gaseous SeH(NHtBu), name: (tert-butylamido)hydridoselenium; G0W0@ωB97X-D3(BJ)//ωB97X-D3(BJ) (remark: not checked against measurements); electron binding energy of occupied level 14, numbered downward from the highest with degenerate levels taken together: 21.5 eV; electron binding energy of occupied level 15, numbered downward from the highest with degenerate levels taken together: 22.5 eV; electron binding energy of occupied level 16, numbered downward from the highest with degenerate levels taken together: 24.7 eV; electron binding energy of occupied level 17, numbered downward from the highest with degenerate levels taken together: 28.0 eV
α-cristobalite SiO2(101) slab bearing 4.9 single silanols (≡Si-OH) per square nanometer of surface, band of the torsion of SH bonded to Mo (one mode per cell) at the reacting site after the step O-MoCl4* + H2S → O-MoCl3(SH)* + HCl (earlier: MoCl5 binds at O-H and loses Cl as HCl), lateral cell size 1.6 nm²; r2SCAN+rVV10 (remark: not checked against measurements; the product may have lower forms); IR band intensity per simulation cell (electric field along the surface normal): 12 km/mol